Simulation summary

Crystal  Space group  Theory  Average volume per atom [Å3/atom]
Ni$_8$Pd$_2$Al$_5$Ga  I4/mmm, tetragonal  PBEsol  11.9